First-principles data

Calculations on Na2CsSbS4 (space group I-42m) with HSE06 hybrid DFT yield a theoretical least direct gap of 3.56 eV, a theoretical band gap with spin-orbit coupling of 3.55 eV and a theoretical least direct gap with spin-orbit coupling of 3.55 eV. With HSE06 hybrid DFT, we obtain for Ga2TeSeS (space group Cc) a theoretical least direct gap of 2.58 eV, a theoretical band gap with spin-orbit coupling of 2.46 eV and a theoretical least direct gap with spin-orbit coupling of 2.46 eV.